DFT results

Cd2TiSiO6 [P4/mmm] by PBE -> volume 10.6 Å³ per atom
TaNb2N3 [Immm], at 2 GPa by r²SCAN -> volume 10.7 Å³ per atom
Zr3Si3N8 [R3] by PBEsol -> mean electron effective mass 1.05 electron masses
In2Al2P3As [Amm2] by PET-OMat-S (machine-learned potential) -> formation energy -0.39 eV per atom
HfW2TiSi8 [Amm2] by PBEsol+SOC (remark: doubtful: it includes the strain energy of another functional's geometry) -> formation energy -0.32 eV per atom
NiCu7In4 [P-3m1], at 4 GPa by PET-OMat-S (machine-learned potential) -> volume 14.5 Å³ per atom
ordered RuGe0.5Si0.5 [P21], +1.5% biaxial strain in the (001) plane by PBEsol -> lowest optical phonon at the zone centre (negative if imaginary) 131.5 cm⁻¹
ordered VS0.5Se1.5 [P3m1] by PBE+D3(BJ) -> density of states within about 0.2 eV of the Fermi level 0.403 states/eV per atom, spin polarisation near the Fermi level -27.90 %, largest spin moment on one atom 0.810 μB